DFT results

Q: What does RPBE//rev-vdW-DF2 give for Ir(CH₂CHCH₂)₃* → Ir(CH₂CHCH₂)₂* + CH₂CHCH₂* on Ir(211) with 2.2 CH₂CHCH₂/nm² preadsorbed (in-plane cell area 1.82 nm²) (remark: the reactant is unbound in this method, so this means little; the top lies below the separated reactants or products)?
A: The activation energy from the adsorbed reactant is -0.03 eV.

Q: What does r2SCAN+rVV10//rev-vdW-DF2 give for the reaction MoO2(acac)2* → MoO2(acac)* + acac* on Mo(321) precovered with 1.2 acac per nm² (1.67 nm² cell, acac: acetylacetonate) (remark: the same calculation in rev-vdW-DF2 missed its lab check on clean surfaces' barriers; the barrier may be far too high, as the path may not begin at the reactant's lowest pose; DFT didn't follow the whole path)?
A: The activation energy from the adsorbed reactant is 1.02 eV and the apparent activation energy relative to the gas-phase reactant is -5.98 eV.

Task: estimate the rev-vdW-DF2 result for the reaction Rh(Me-amd)(CO)2* → Rh(Me-amd)(CO)* + CO* on Rh(111) precovered with 11.4 Al per nm² (1.57 nm² cell, Me-amd: N,N'-dimethylacetamidinate) (remark: this method missed its lab check on clean surfaces' barriers; the surface itself rearranges; the layer rearranges into a higher form than its reference, and a lower one may exist; an adsorbed state may be short-lived; it may split as it lands; the layer has a lower arrangement that the search missed; the barrier may be far too high, as the path may not begin at the reactant's lowest pose; the search may have missed a lower arrangement of the layer; only an estimate, as no saddle converged).
Answer: activation energy from the adsorbed reactant 0.44 eV

Task: estimate the r2SCAN+rVV10//rev-vdW-DF2 result for the reaction SiI2N(C(CH3)(NCH3))(CH3)* → Me-amd* + SiI2* on Ni/Si-terminated NiSi(010) (axes b < a < c) (Me-amd: N,N'-dimethylacetamidinate) (remark: the same calculation in rev-vdW-DF2 missed its lab check).
Answer: activation energy from the adsorbed reactant 1.23 eV

Q: What does r2SCAN+rVV10//rev-vdW-DF2 give for Ru(C2H5)F4(ads) → RuF4(ads) + C2H5(ads) on mixed-terminated (Al/Ru) RuAl(110) (remark: the same calculation in rev-vdW-DF2 missed its lab check; only an estimate, as no saddle converged; the slab's lower magnetic state isn't used)?
A: The activation energy from the adsorbed reactant is 1.39 eV.

Task: estimate the rev-vdW-DF2 result for the reaction Co(Me-amd)2* → Co(Me-amd)* + Me-amd* on Si-terminated CoSi2(111) precovered with 8.1 Cl per nm² (1.49 nm² cell, Me-amd: N,N'-dimethylacetamidinate) (remark: this method missed its lab check on clean surfaces' barriers; the surface itself rearranges; includes a transfer of charge that depends on the cell, and is probably overstated; the layer rearranges into a higher form than its reference, and a lower one may exist; only an estimate, as no saddle converged).
Answer: activation energy from the adsorbed reactant 3.02 eV

Task: estimate the RPBE//rev-vdW-DF2 result for the reaction Al(dmap)Cl* → AlCl* + dmap* on Al/Cu-terminated θ-CuAl2(101) (dmap: 1-dimethylamino-2-propoxide).
Answer: activation energy from the adsorbed reactant 1.08 eV

Q: What does r2SCAN+rVV10//rev-vdW-DF2 give for the elementary step acac* → CH₃CCHC(CH₃)O* + O* on Ni₂Al₃(10-11) (Al-terminated) (acac: acetylacetonate) (remark: the same calculation in rev-vdW-DF2 missed its lab check)?
A: The activation energy from the adsorbed reactant is 0.32 eV.

Q: What does rev-vdW-DF2 give for the reaction HCOOH* → HCOO* + H* on Ru(0001) precovered with 5.9 O per nm² (1.02 nm² cell) (remark: this method missed its lab check on clean surfaces' barriers)?
A: The activation energy from the adsorbed reactant is 0.56 eV, the Ea,rev (from separately adsorbed products) is 1.02 eV and the ETS(covered) − ETS(clean), both relative to the gas phase is 0.09 eV.

Q: What does rev-vdW-DF2 give for the reaction Zr(CH3O)(MeCp)(CH3)* → Zr(CH3O)(CH3)* + (MeCp)* on Al-terminated D023-ZrAl3(110) (remark: this method missed its lab check; the barrier may be too low, as DFT didn't follow the whole path; a much lower path may exist)?
A: The activation energy from the adsorbed reactant is 1.47 eV.

Task: estimate the rev-vdW-DF2 result for H transfer to the surface, AlH₂(N(CH₃)₃)* → AlH(N(CH₃)₃)* + H*, on Al-terminated NiAl(100) (remark: this method missed its lab check).
Answer: activation energy from the adsorbed reactant 0.32 eV

Task: estimate the rev-vdW-DF2 result for the surface reaction HfH(NH₂)Cl_ads → HfHCl_ads + NH₂_ads at the Hf/N-terminated (100) surface of HfN (remark: this method missed its lab check).
Answer: activation energy from the adsorbed reactant 1.21 eV